With TASK, we obtain for Mg5CdO6 (P-6m2, No. 187) (on the lattice of Mg5ZnO6) a median optical transition energy of 13.18 eV.

Calculations on Na2TiTeO6 (Fm-3m, No. 225) with r2SCAN yield a median optical transition energy of 6.797 eV.

Calculations on CuAlO2 (R-3m) with WC yield a median optical transition energy of 6.463 eV.

Calculations on RbInF2Cl2 (P4/mmm, No. 123) (on the lattice of CsInF2Cl2) with r2SCAN yield a median optical transition energy of 10.88 eV.

With PBEsol, we obtain for Rb2NaAsCl6 (Fm-3m) a median optical transition energy of 7.200 eV.

Calculations on NaAgGa2O4 (R-3m, No. 166) (1 + 1 superlattice) with rMGGAC yield a median optical transition energy of 6.510 eV.